First-principles data

At the SevenNet-0 (machine-learned potential) level, Ca2LaBiO6 in C2/m shows a lowest optical phonon at the zone centre (negative if imaginary) of -37.79 cm⁻¹.
At the r²SCAN level, Zn2AuLiGe in I4mm shows a lowest optical phonon at the zone centre (negative if imaginary) of 76.48 cm⁻¹.